* outward migration of nitrogen at the Si/Ti-terminated (0001) surface of Ti5Si3, adsorbate density 4.2 N nm⁻² (2/cell), subsurface-to-surface path of the weakest-bound atom between its lowest-energy sites, initial depth up to 2.15 Å, remaining adsorbates on the surface: rev-vdW-DF2 (remark: not checked against measurements; a whole plane shifted sideways, so it may depend on the slab's size; a lower route may have been missed; rough, as the saddle is mainly a motion of other atoms) zero-point energy correction to the barrier -0.02 eV, prefactor of the rate constant at 300 °C 8.5e+12 s⁻¹